DFT results

compound & system & theory & remark & result \\
\hline
amorphous HfO$_{2}$ surface bearing 6.7 OH groups per nm² & diethylzinc adsorbed on a full inhibitor layer of aniline (bound by aniline + OH* → C6H6N* + H2O; 4.2 per nm²), less one molecule per cell,, at a gas pressure of 10 Pa, in a 1.19 nm² simulation cell & transition-state theory on HSE06-D3(BJ)//r2SCAN+rVV10 & not checked against measurements; one patch of a glass that a learned potential made; with estimated vibrations & log10 θ$_{eq}$ of the intact molecule at 250 °C, neglecting reactions -6.1 \\
Ru (0001), bare & tricarbonyl(trimethylenemethane)ruthenium adsorbed on a full inhibitor layer of FC6H4NH2 (bound by FC6H4NH2 → C6H5NF* + ½ H2; 2.5 per nm²), at a gas pressure of 10 Pa, in a 1.57 nm² simulation cell & transition-state theory on r2SCAN+rVV10 & not checked against measurements; with estimated vibrations & log10 θ$_{eq}$ of the intact molecule at 250 °C, neglecting reactions -7.7 \\
disordered RuO2 layer on Ru(0001), with 3.8 OH per nm² (a model of ruthenium's native oxide) & dicarbonyl(cyclopentadienyl)(ethyl)ruthenium adsorbed, 1.57 nm² cell, gas at 10 Pa & transition-state theory on rev-vdW-DF2//r2SCAN+rVV10 & not checked against measurements; its electronic state is in doubt; one patch of a glass that a learned potential made & log10 θ$_{eq}$ of the intact molecule at 250 °C, neglecting reactions -7.1 \\
amorphous MoO$_{3}$, OH coverage 4.1 nm⁻² (native MoOx model) & bis(cyclopentadienyl)ruthenium adsorbed, at a gas pressure of 10 Pa, in a 1.46 nm² simulation cell & transition-state theory on optB88-vdW//r2SCAN+rVV10 & not checked against measurements; a structure isn't fully relaxed; an electron probably moves on adsorption; its electronic state is in doubt; one patch of a glass that a learned potential made; the adsorbed molecule is an ion & log10 θ$_{eq}$ of the intact molecule at 250 °C, neglecting reactions -1.4 \\
Ru(EtCp)(dmpd)-exposed amorphous Al$_{2}$O$_{3}$ (7.2 OH·nm⁻²) carrying O-Ru(EtCp)* from reaction with O-H*, with Hdmpd released & H2 adsorbed, at a gas pressure of 10 Pa, in a 1.11 nm² simulation cell & transition-state theory on ωB97M-V//r2SCAN+rVV10 & not checked against measurements; a bond of the adsorbed molecule is much longer than in the gas; one patch of a glass that a learned potential made; the slab has a lower form & log10 θ$_{eq}$ of the intact molecule at 250 °C, neglecting reactions -9.4 \\
Pt (111), bare & HfCl4 adsorbed on a full inhibitor layer of aniline (bound by aniline → aniline*; 1.8 per nm²), at a gas pressure of 10 Pa, in a 1.67 nm² simulation cell & transition-state theory on rev-vdW-DF2//r2SCAN+rVV10 & not checked against measurements; it binds more strongly between the inhibitors; rates may be too high at low temperature; with estimated vibrations & log10 θ$_{eq}$ of the intact molecule at 250 °C, neglecting reactions -2.9 \\
bare TiN(100) slab & bis(ethylcyclopentadienyl)ruthenium adsorbed on a full inhibitor layer of butanoic acid (bound by nPrCOOH → C4H7O2* + ½ H2; 5.6 per nm²), at a gas pressure of 10 Pa, in a 1.78 nm² simulation cell & transition-state theory on optB88-vdW//r2SCAN+rVV10 & not checked against measurements; with estimated vibrations & log10 θ$_{eq}$ of the intact molecule at 250 °C, neglecting reactions -7.5 \\
SiOCH model surface of methylated a-SiO$_{2}$ (2.8 Si-CH$_{3}$/nm², 1.4 OH/nm²) & N2H4 adsorbed on a full inhibitor layer of acetic acid (bound by AcOH + OH* → C2H3O2* + H2O; 0.7 per nm²), at a gas pressure of 10 Pa, in a 1.45 nm² simulation cell & transition-state theory on ωB97M-V//r2SCAN+rVV10 & r2SCAN+rVV10 missed its lab check on layers' densities and losses; one patch of a glass that a learned potential made; the slab may have a lower form & log10 θ$_{eq}$ of the intact molecule at 250 °C, neglecting reactions -9.3 \\
W (110), bare & H2 adsorbed on a full inhibitor layer of HCOOH (bound by HCOOH → CHO2* + ½ H2; 7.4 per nm²), at a gas pressure of 10 Pa, in a 1.48 nm² simulation cell & transition-state theory on rev-vdW-DF2//r2SCAN+rVV10 & r2SCAN+rVV10 missed its lab check on layers' densities and losses & log10 θ$_{eq}$ of the intact molecule at 250 °C, neglecting reactions -8.0 \\
a-Ta$_{2}$O$_{5}$ (4.7 OH/nm²) bearing O-MoOF$_{3}$* from O-H* + MoOF$_{4}$ → O-MoOF$_{3}$* + HF & H2 adsorbed, at a gas pressure of 10 Pa, in a 1.27 nm² simulation cell & transition-state theory on r2SCAN+rVV10 & not checked against measurements; one patch of a glass that a learned potential made; the precursor's own reaction is doubtful; the slab has a lower form & log10 θ$_{eq}$ of the intact molecule at 250 °C, neglecting reactions -7.2 \\
native oxide of tungsten, modeled as amorphous WO$_{3}$ with 4.1 OH per nm² & MoCl5 adsorbed on a full inhibitor layer of ethanol (bound by EtOH + OH* → C2H5O* + H2O; 3.4 per nm²), at a gas pressure of 10 Pa, in a 1.46 nm² simulation cell & transition-state theory on r2SCAN+rVV10 & not checked against measurements; one patch of a glass that a learned potential made; with estimated vibrations & log10 θ$_{eq}$ of the intact molecule at 400 °C, neglecting reactions -5.8 \\
Mo (110), bare & AlCl3 adsorbed on a full inhibitor layer of aniline (bound by aniline → C6H6N* + ½ H2; 2.6 per nm²), less one molecule per cell,, at a gas pressure of 10 Pa, in a 1.54 nm² simulation cell & transition-state theory on optB88-vdW//r2SCAN+rVV10 & not checked against measurements; with estimated vibrations & log10 θ$_{eq}$ of the intact molecule at 250 °C, neglecting reactions 0.0 \\
Si(100)-2×1:Cl, with a single Cl on every dimer atom & Si3H8 adsorbed, at a gas pressure of 10 Pa, in a 1.18 nm² simulation cell & transition-state theory on r2SCAN+rVV10 & not checked against measurements & log10 θ$_{eq}$ of the intact molecule at 250 °C, neglecting reactions -9.8 \\
Cu (111), bare & tricarbonyl(trimethylenemethane)ruthenium adsorbed on a full inhibitor layer of octylphosphonic acid (bound by OctPO3H2 → PC8H18O3* + ½ H2; 5.4 per nm²), less one molecule per cell,, at a gas pressure of 10 Pa, in a 1.48 nm² simulation cell & transition-state theory on r2SCAN+rVV10 & not checked against measurements; the reference layer relaxed to a lower form; with estimated vibrations & log10 θ$_{eq}$ of the intact molecule at 250 °C, neglecting reactions -11.0 \\
bare c-TaN(100) (distorted) & (2,4-dimethylpentadienyl)(ethylcyclopentadienyl)ruthenium adsorbed, at a gas pressure of 10 Pa, in a 1.54 nm² simulation cell & transition-state theory on r2SCAN+rVV10 & not checked against measurements; crowded by its periodic images; its electronic state is in doubt; the adsorbed molecule has a nearly broken bond; the ideal slab's distortion is peculiar to this cell & log10 θ$_{eq}$ of the intact molecule at 250 °C, neglecting reactions 0.0 \\
amorphous Si$_{3}$N$_{4}$ film surface with NH$_{2}$ and NH site densities of 4.3 and 4.3 nm⁻², respectively & bis(ethylcyclopentadienyl)ruthenium adsorbed on a full inhibitor layer of phenol (bound by phenol → C6H5O* + H*; 1.7 per nm²), less one molecule per cell,, at a gas pressure of 10 Pa, in a 1.16 nm² simulation cell & transition-state theory on rev-vdW-DF2//r2SCAN+rVV10 & not checked against measurements; one patch of a glass that a learned potential made; the slab has a lower form; with estimated vibrations & log10 θ$_{eq}$ of the intact molecule at 250 °C, neglecting reactions -4.5 \\